Formula & Case & Method & Remark & Result \\
\hline
near-interface V_Ga for Si$_{3}$N$_{4}$ on polar-face Al$_{0.25}$Ga$_{0.75}$N & IF 1, metal-face (0001) Al$_{0.25}$Ga$_{0.75}$N against Si$_{3}$N$_{4}$, depth 5.8 Å in Al$_{0.25}$Ga$_{0.75}$N, NN: 4 N & r2SCAN & one site in one model; the defect moves or rebonds away from this site; a broken-symmetry spin state; the same calculation in HSE06 missed its lab check & effective U for charge state +2 0.77 eV; effective U for charge state +1 -2.01 eV \\
gallium vacancy near the interface of SiO$_{2}$ with the (1$\bar{1}$00) surface of GaN & 4.3 Å deep in GaN, measured from interface 2, 4-fold coordinated by N & HSE06 & one site in one model; the defect moves or rebonds away from this site; this method missed its lab check & effective U for charge state 0 0.46 eV \\
As vacancy near the interface of pseudomorphic In$_{0.5}$Ga$_{0.5}$P on GaAs(001) & 7.7 Å deep in GaAs, measured from interface 1, 4-fold coordinated by Ga & HSE06 & one site in one model; this method missed its lab check & effective U for charge state +2 -0.32 eV; effective U for charge state +1 0.98 eV; effective U for charge state 0 -0.14 eV \\
interstitial oxygen in amorphous indium gallium zinc oxide (In:Ga:Zn = 3:1:2) & where, in charge state 0, a peroxide bond joins an O lying 1.93 Å from Zn and 2.44 Å from In to an O lying 2.27, 2.31 and 2.32 Å from three In atoms & HSE06 (relaxed in HSE06) & a learned potential made the glass; not checked against measurements, and a related check on crystals missed; one site in one model; includes a lasting rearrangement of the glass; a lower form of another sort isn't counted & effective electron–electron correlation energy U -0.93 eV \\
H_i in the interface region of HfO$_{2}$ on In-terminated InP(001) & 6.2 Å into the InP from interface 2, the lower cation-terminated (001) face of InP against HfO2, bonded to 1 P at charge +1, bonded to 1 In at charge -1 & r2SCAN & one site in one model; its depth differs with its charge; the same calculation in HSE06 missed its lab check & effective U for charge state 0 -0.68 eV \\
interstitial O in amorphous In-Ga-Zn oxide (In:Ga:Zn = 3:1:1) & at a site where it rests at charge 0 as a peroxide ion, with O bonded to Zn at 1.99 Å, In at 2.18 Å, and O bonded to In at 2.15 Å, In at 2.24 Å, In at 2.64 Å & r2SCAN & a learned potential made the glass; not checked against measurements, and a related check on crystals missed; a single hole may be bound too weakly; one site in one model; includes a lasting rearrangement of the glass & effective electron–electron correlation energy U -0.79 eV \\
an N vacancy near the interface of amorphous Al2O3 on amorphous Si3N4 & 3.1 Å into the amorphous Si3N4 from interface 2, at a site bonded to 3 Si & HSE06 & one site in one model; not converged with the cell's size; this method missed its lab check & effective U for charge state 0 -0.93 eV \\
Si vacancy near the Si$_{3}$N$_{4}$/Si(001) interface & 2.5 Å on the Si side of interface 1, site bonded to 4 Si atoms & TASK & one site in one model; includes a wider rearrangement of the stack; the carrier is trapped on other atoms nearby; its rebonding leaves an atom further out short of a bond; not converged with the cell's size; the same calculation in HSE06 missed its lab check & effective U for charge state 0 0.31 eV; effective U for charge state -1 0.38 eV \\
near-interface V_Ga for SiO$_{2}$ on polar-face Al$_{0.25}$Ga$_{0.75}$N & 0.8 Å into the Al0.25Ga0.75N from interface 1, the metal face, (0001), of Al0.25Ga0.75N against SiO2, at a site bonded to 3 N + 1 O & HISS & one site in one model; includes a wider rearrangement of the stack; not converged with the cell's size; the same calculation in HSE06 missed its lab check & effective U for charge state 0 -0.18 eV; effective U for charge state -1 -0.22 eV; effective U for charge state -2 0.86 eV \\
V_O near the GeO$_{2}$/Ge(001) interface & z = 0.9 Å into a-GeO$_{2}$ (z = 0 at interface 2), bonding neighbors: 2 Ge & HSE06 & one site in one model; this method missed its lab check & effective U for charge state +1 -1.61 eV; effective U for charge state 0 3.68 eV; effective U for charge state -1 -1.29 eV \\
As vacancy near the HfO$_{2}$/In-terminated InAs(001) interface & interface 1, upper (001) surface of InAs, cation-terminated, adjoining HfO$_{2}$: site 1.9 Å within InAs, bonded to 4 In & TASK & one site in one model; includes a wider rearrangement of the stack; not converged with the cell's size; the same calculation in HSE06 missed its lab check & effective U for charge state 0 -0.23 eV; effective U for charge state -1 0.57 eV; effective U for charge state -2 -0.16 eV; effective U for charge state -3 1.15 eV \\
As vacancy close to the GaAs(110)/HfO$_{2}$ interface & distance into GaAs from interface 1 of 3.1 Å, interface 1 being the upper (110) face of GaAs against HfO$_{2}$, neighbours 4 Ga & TASK & one site in one model; the defect moves or rebonds away from this site; not converged with the cell's size; the same calculation in HSE06 missed its lab check & effective U for charge state -2 -1.00 eV \\
H_i near the Al$_{2}$SiO$_{5}$/GaN(0001) interface & z = 0.3 Å into the GaN from interface 2, GaN N face (000$\bar{1}$) against Al$_{2}$SiO$_{5}$, coordination 1 N (q = +1) and 1 Si (q = -1) & HSE06 & one site in one model; the H stays a proton, with its electrons on the stack's own atoms; this method missed its lab check & effective U for charge state 0 -1.38 eV \\
interstitial O near the interface of amorphous Al2O3 on amorphous InGa3Zn2O8 & 0.2 Å into the amorphous InGa3Zn2O8 from interface 1, bonded to 1 O at charge +2, bonded to 2 Ga + 2 Zn at charge -2 & HSE06 & one site in one model; includes a wider rearrangement of the stack; the defect moves or rebonds away from this site; this method missed its lab check & effective U for charge state +1 0.52 eV \\
an O vacancy near the interface of amorphous La2O3 on amorphous SiO2 & 3.3 Å into the amorphous SiO2 from interface 2, at a site bonded to 2 Si & HISS & one site in one model; a nearby site is lower; a lower state of another sort isn't counted; the same calculation in HSE06 missed its lab check & effective U for charge state +1 -0.99 eV \\
interstitial-type H defect near the interface of an orthorhombic HfO$_{2}$(100) layer on non-crystalline SiO$_{2}$ & amorphous SiO$_{2}$ layer, 1.9 Å away from interface 1, bonded to 1 oxygen when the charge is +1 and to 1 silicon when it is -1 & HISS & one site in one model; the H stays a proton, with its electrons on the stack's own atoms; its depth differs with its charge; the same calculation in HSE06 missed its lab check & effective U for charge state 0 -3.26 eV \\
In on Si's site near the interface of amorphous SiO2 on amorphous InGaZnO4 & 0.2 Å into the amorphous SiO2 from interface 1, at a site bonded to 4 O & TASK & one site in one model; involves a charge at which the stack's own anions bond to each other; a charge may be bound only by the small cell; the same calculation in HSE06 missed its lab check & effective U for charge state 0 0.96 eV \\
extra B atom at an interstitial site near the SiO$_{2}$/Si$_{3}$N$_{4}$ interface & 1.1 Å into the amorphous Si3N4 from interface 2, bonded to 1 N + 2 O at charge +3, bonded to 1 N + 1 O + 1 Si at charge -1 & HISS & one site in one model; includes a wider rearrangement of the stack; not converged with the cell's size; the same calculation in HSE06 missed its lab check & effective U for charge state 0 -1.55 eV \\
N vacancy close to the GaN(1$\bar{1}$00)/Si$_{3}$N$_{4}$ interface & z = 5.2 Å into a-Si$_{3}$N$_{4}$ (z = 0 at interface 2), bonding neighbors: 3 Si & HISS & one site in one model; its rebonding leaves an atom further out short of a bond; the same calculation in HSE06 missed its lab check & effective U for charge state +2 -0.33 eV; effective U for charge state +1 1.07 eV \\
an O vacancy near the interface of SiO2 on Si(001) & 3.1 Å into the amorphous SiO2 from interface 2, at a site bonded to 2 Si & HSE06 & one site in one model; the carrier is trapped on other atoms nearby; its rebonding leaves an atom further out short of a bond; the defect moves or rebonds away from this site; not converged with the cell's size; this method missed its lab check & effective U for charge state +1 -0.78 eV \\
S_O near the amorphous HfO$_{2}$/MoS$_{2}$ monolayer heterointerface & z = 1.4 Å into a-HfO$_{2}$ (z = 0 at interface 2), bonding neighbors: 4 Hf & r2SCAN+rVV10 & one site in one model; includes a wider rearrangement of the stack; not converged with the cell's size; the same calculation in HSE06 missed its lab check & effective U for charge state +1 -0.77 eV \\
oxygen vacancy (V_O) in the vicinity of the β-Ga$_{2}$O$_{3}$($\bar{2}$01)/amorphous SiO$_{2}$ interface & 3.7 Å into the β-Ga$_{2}$O$_{3}$ layer from interface 1, site with 3 gallium neighbours & HSE06 & one site in one model; a nearby site is lower; a lower state of another sort isn't counted; not converged with the cell's size; this method missed its lab check & effective U for charge state +1 -0.68 eV \\
interstitial oxygen in amorphous indium gallium zinc oxide (In:Ga:Zn = 2:3:1) & site hosting a peroxide anion at net defect charge 0, cation–O distances 1.97 Å (Ga), 2.33 and 2.57 Å (both In) for one atom, 2.28 and 2.43 Å (both In) for the other & HSE06 (relaxed in HSE06) & a learned potential made the glass; not checked against measurements, and a related check on crystals missed; one site in one model & effective electron–electron correlation energy U -0.63 eV \\
interstitial oxygen in amorphous indium gallium zinc oxide (In:Ga:Zn = 2:1:1) & site whose relaxed geometry at charge 0 is a peroxide anion, cation neighbors In at 2.12 and 2.22 Å for one O, Zn at 2.01 Å and In at 2.16 Å for its partner & HISS & a learned potential made the glass; not checked against measurements, and a related check on crystals missed; a single hole may be bound too weakly; one site in one model & effective electron–electron correlation energy U -0.77 eV \\
C vacancy (V_C) near the SiO$_{2}$/4H-SiC(1$\bar{1}$00) interface & 4H-SiC side of interface 1, depth 2.0 Å, site with 4 Si neighbors & HSE06 & one site in one model; the defect moves or rebonds away from this site; includes a wider rearrangement of the stack; this method missed its lab check & effective U for charge state +1 0.46 eV \\
a regular O atom (as a self-trapping site) near the interface of amorphous HfO2 on amorphous InGaZn4O7 & 3.6 Å into the amorphous HfO2 from interface 2, at a site bonded to 3 Hf & HSE06 & one site in one model; not converged with the cell's size; this method missed its lab check & effective U for charge state +1 0.06 eV \\
an Al vacancy near the interface of pseudomorphic Al0.25Ga0.75N on GaN(0001) & 4.2 Å into the Al0.25Ga0.75N from interface 1, the Ga face, (0001), of GaN against Al0.25Ga0.75N, at a site bonded to 4 N & TASK & one site in one model; a broken-symmetry spin state; the same calculation in HSE06 missed its lab check & effective U for charge state 0 0.87 eV \\
H_i near the Al$_{2}$O$_{3}$/Al$_{0.25}$Ga$_{0.75}$N(0001) interface & a-Al$_{2}$O$_{3}$/Al$_{0.25}$Ga$_{0.75}$N(000$\bar{1}$) (N face) interface 2, 2.1 Å into the a-Al$_{2}$O$_{3}$, 1 O bonded at q = +1, 2 Al bonded at q = -1 & TASK & one site in one model; its depth differs with its charge; the same calculation in HSE06 missed its lab check & effective U for charge state 0 -3.36 eV \\
As substituting for Ga near the pseudomorphic In$_{0.5}$Ga$_{0.5}$As/InP(001) interface & 5.2 Å deep in In$_{0.5}$Ga$_{0.5}$As, measured from interface 1, 4-fold coordinated by As & r2SCAN & one site in one model; the same calculation in HSE06 missed its lab check & effective U for charge state +1 0.30 eV; effective U for charge state 0 0.88 eV \\
interstitial O near the a-HfO$_{2}$/a-InGa$_{3}$Zn$_{2}$O$_{8}$ interface & 5.9 Å into the amorphous InGa3Zn2O8 from interface 1, bonded to 1 Ga + 1 O + 1 Zn at charge 0, bonded to 3 Ga at charge -2 & r2SCAN & one site in one model; includes a wider rearrangement of the stack; the defect moves or rebonds away from this site; not converged with the cell's size; its depth differs with its charge; the same calculation in HSE06 missed its lab check & effective U for charge state -1 -0.60 eV \\
near-interfacial germanium vacancy in a SiO$_{2}$/Si$_{0.75}$Ge$_{0.25}$ heterostructure ((110) orientation, Si$_{0.75}$Ge$_{0.25}$ strained to match Si) & 4.6 Å deep in Si$_{0.75}$Ge$_{0.25}$, measured from interface 2, 4-fold coordinated by Si & HISS & one site in one model; a nearby site is lower; a lower state of another sort isn't counted; includes a wider rearrangement of the stack; the carrier is trapped on other atoms nearby; its rebonding leaves an atom further out short of a bond; the same calculation in HSE06 missed its lab check & effective U for charge state -1 -3.14 eV \\
an As vacancy near the interface of pseudomorphic In0.5Al0.5As on In0.5Ga0.5As(001) & 2.2 Å into the In0.5Al0.5As from interface 1, at a site bonded to 2 Al + 2 In & r2SCAN & one site in one model; the defect moves or rebonds away from this site; includes a wider rearrangement of the stack; not converged with the cell's size; the same calculation in HSE06 missed its lab check & effective U for charge state -2 -0.14 eV \\